Calculated properties

Formula; Space group; Case; Theory; S at carrier concentration 1e+18 cm⁻³ and T = 600 K [μV K⁻¹]; S at carrier concentration 1e+19 cm⁻³ and T = 600 K [μV K⁻¹]; S at carrier concentration 1e+20 cm⁻³ and T = 600 K [μV K⁻¹]; S at carrier concentration 1e+21 cm⁻³ and T = 600 K [μV K⁻¹]
NaBaScSi2O7; P2_1/m; holes; r2SCAN with spin–orbit coupling; 766; 568; 370; 178
Aurivillius-phase La2Bi2Ti3O12; -; holes; r2SCAN with spin–orbit coupling; 801; 603; 407; 222